Calculated properties

crystal, case, functional, remark, "base-10 logarithm of an upper bound on the probability of reaction per collision (100 °C, high-pressure limit)", "base-10 logarithm of an upper bound on the probability of reaction per collision (200 °C, high-pressure limit)", "base-10 logarithm of an upper bound on the probability of reaction per collision (300 °C, high-pressure limit)", "base-10 logarithm of an upper bound on the probability of reaction per collision (400 °C, high-pressure limit)"
the gas-phase protolysis YCl3 + HN(CH3)2 → Y(N(CH3)2)Cl2 + HCl, -, collision-limit rate theory on ωB97M-V//ωB97X-D3(BJ), "this method missed its lab check on rates; no saddle was found, and the real rate may be far lower; the pair may be trapped as a complex", -15.9, -12.7, -10.6, -9.2
homogeneous gas reaction in which Hf(CH3)3F and Al(CH3)3 swap ligands to yield Hf(CH3)4 and Al(CH3)2F, -, collision-limit rate theory on ωB97M-V//ωB97X-D3(BJ), "not checked against measurements; no saddle was found, and the real rate may be far lower", -5.9, -4.6, -3.8, -3.3
gas-phase protolysis Ir(acac)(CO)2 + (CH3)3CNH2 → Ir((CH3)3CNH)(CO)2 + Hacac, "Hacac: acetylacetone (enol), acac: acetylacetonate", collision-limit rate theory on ωB97M-V//ωB97X-D3(BJ), "this method missed its lab check on rates; no saddle was found, and the real rate may be far lower", -17.0, -13.2, -10.8, -9.1
gas-phase formation of Sc(OH)2Cl and HCl from Sc(OH)Cl2 and H2O by protonolysis, -, collision-limit rate theory on ωB97M-V//ωB97X-D3(BJ), "this method missed its lab check on rates; no saddle was found, and the real rate may be far lower; the pair may be trapped as a complex", -4.8, -3.7, -3.0, -2.5
homogeneous gas reaction in which NiCl2 and Ga(CH3)3 swap ligands to yield Ni(CH3)Cl and Ga(CH3)2Cl, -, collision-limit rate theory on ωB97M-V//ωB97X-D3(BJ), "not checked against measurements; no saddle was found, and the real rate may be far lower; the pair may be trapped as a complex", -0.2, -0.1, -0.1, -0.1